formula	space group	case	functional	substitutional energy [eV]
InGa3N4	R3m	Ge substituting for In, 1 in 4	DFT-PBEsol	-0.4